DFT results

CuAl2 (copper dialuminide) in I4/mcm, No. 140, Ru_Cu, modelled in a 96-site supercell of the θ phase
functional: r²SCAN
q_Bader(Ru): -3.87 e
minimum Ru-Cu distance: 2.51 Å
Ru off-site displacement: 0.00 Å
CN(Ru): 10
relaxation volume ΔV_rel: 4.0 Å³
isotropic part of the elastic dipole tensor: 2.9 eV

Ru interstitial in a-As2Se3, defect charge +1, energetically preferred site of each cell, arithmetic mean over cells
functional: r²SCAN
remark: a learned potential made the glass; the guest binds to a flaw of the glass in some cells
QTAIM charge of Ru: 0.35 e
total magnetization: 1 μ_B

H-covered Ru(0001) (θ = 1 ML, fcc sites), surface Ru atom (bonded to 2 H and 9 Ru, and to Si of the adsorbate; 0.1 Å above the adsorbate-free surface's top heavy atom; one of 2 alike) beside intact adsorbed SiCl2, adsorbed at a surface density of 0.99 × 10¹⁴ per cm²
functional: r²SCAN on r²SCAN+rVV10 geometries
remark: a bond of the surface opens
Q_Bader of Ru (ground state): -0.16 e
Bader charge of Ru with the core hole (hole charge included): -0.46 e
peak-to-peak variation of the initial-state ruthenium 3d5/2 shift among like atoms: 0.07 eV